Simulation summary

YbZr$_{4}$S$_{8}$ in R$\bar{3}$m
functional: r²SCAN
average Bader volume of Yb: 15.2 Å3
average Bader volume of Zr: 12.8 Å3
average Bader volume of S: 28.6 Å3